First-principles data

NaLiS in P4/nmm / r²SCANh / magnetic moment per atom: 0.0 Bohr magnetons per atom
Ti3VFe5Al in R-3m / r2SCAN / magnetic moment per atom: 0.0 Bohr magnetons per atom
NbBi2 in I4/mcm / r2SCAN / magnetic moment per atom: 0.0 Bohr magnetons per atom
BiHgOSF in P4/nmm / optB86b-vdW / magnetic moment per atom: 0.0 Bohr magnetons per atom
SrAcMnFeO6 in P6_3/mmc / r²SCAN+U / magnetic moment per atom: 0.0 Bohr magnetons per atom
Zr3Ta2Si3C in P6_3/mcm / r2SCAN / magnetic moment per atom: 0.0 Bohr magnetons per atom
Sr2HfSiO6 in Fm-3m / r2SCAN / magnetic moment per atom: 0.0 Bohr magnetons per atom
CaAg2 in P6/mmm / r2SCAN / magnetic moment per atom: 0.0 Bohr magnetons per atom
Rb4CdAs2 in R-3m / r²SCAN+rVV10 / magnetic moment per atom: 0.0 Bohr magnetons per atom
Cr3O5 in P-1 / r²SCAN+U / magnetic moment per atom: 0.0 Bohr magnetons per atom
CsB2F7 in Fdd2 / PBE / magnetic moment per atom: 0.0 Bohr magnetons per atom
Yb3TlN in Pm-3m / r2SCAN / magnetic moment per atom: 0.0 Bohr magnetons per atom
CuAu7 in I4/mmm / r2SCAN / magnetic moment per atom: 0.0 Bohr magnetons per atom
Mn2NI in R-3m / r2SCAN / magnetic moment per atom: 0.0 Bohr magnetons per atom
Rb2CoCl2F4 in I4/mmm / r²SCAN+U (remark: the magnetic order is undecided) / magnetic moment per atom: 0.0 Bohr magnetons per atom
ScNiGe2 in Immm / r2SCAN / magnetic moment per atom: 0.0 Bohr magnetons per atom